## aminated m-HfO2(001) with 3.8 bridging NH2/nm² and 3.8 bridging OH/nm², surface Hf atom (bonded to 6 O, and to O of the adsorbate; 1.6 Å below the adsorbate-free surface's top heavy atom) beside intact adsorbed acetic acid, surface coverage 0.95 nm⁻²
r2SCAN+rVV10 results
remark: the surface is metastable, as it has a lower form; at best metastable, as a reacted form is lower; a bond of the surface opens
distance from Hf to its nearest bonded O neighbour: 2.03 Å
longest Hf–O bond length: 2.23 Å
Hf–O bond length to the adsorbate: 2.14 Å